* LiY₅S₈ in I4̄: r²SCAN energy above hull 46 meV/atom, cohesive energy 5.55 eV/atom, density 4.09 g/cm³
* D019 Fe₃Ge in P6₃/mmc: r²SCAN electrons per atom (filled shells, Fe 3d) 6.8, band centre from the Fermi level (filled shells, Fe 3d) -2.72 eV, electrons per atom (filled shells, Ge 4s) 1.5, band centre from the Fermi level (filled shells, Ge 4s) -9.85 eV, electrons per atom (filled shells, Ge 4p) 3.4, band centre from the Fermi level (filled shells, Ge 4p) -4.45 eV